Calculated properties

[PET-OMat-S (machine-learned potential)] In5AlSb6 (P-4m2, No. 115): formation energy = -0.11 eV per atom
[DFT-PBEsol] TiTaMoIr (F-43m, No. 216): formation energy = -0.58 eV per atom
[optB88-vdW] CaMg2Cu2 (I4/mmm, No. 139): lowest q = 0 optical phonon frequency ν_opt (minus sign if imaginary) = 120.3 1/cm
[DFT-PBEsol] KAg2SbSe3S (Cm, No. 8) (remark: doubtful): static k value = 13.7